Computed values

As measured, HfSi2 (Cmcm) has a band gap of 0 eV (metallic, no gap). r2SCAN predicts that ZrSi2-type HfSi$_{2}$ has a calculated bandgap energy of 0.00 eV. r²SCANh predicts that ScAl2Ga3As6 (P31m) has a calculated bandgap energy of 1.76 eV. HSE06 predicts that LaLu$_{5}$ScAlO$_{12}$ (Cm) has a calculated bandgap energy of 5.49 eV. optB86b-vdW gives Sn3SiGe2 (Imm2) a calculated bandgap energy of 0.00 eV.